{"compound": "titanium cobalt germanide Ti₃Co₄Ge₄", "space_group": "Immm", "method": "r2SCAN meta-GGA", "field gradient Vzz (Co) [×10²¹ V/m²]": -2.66, "field gradient's asymmetry (Co)": 0.17, "quadrupole coupling size (Co) [MHz]": 27.0, "highest NQR line (Co) [MHz]": 5.76}
{"compound": "lanthanum magnesium tin oxide La₂MgSnO₆", "space_group": "R-3", "method": "r2SCAN meta-GGA", "calculated band gap [eV]": 4.99}